With r2SCAN with semicore states, we obtain for a Zn atom (bonded to 5 O at 1.96 to 2.27 Å) in low-density non-crystalline InGaZnO4 (mass density 5.24 g/cm³) (quenched, defect-free, sample ID 1) (remark: such values missed their lab check; a learned potential made the glass) a ⁶⁷Zn quadrupole coupling constant (C_Q) of -11.2 MHz.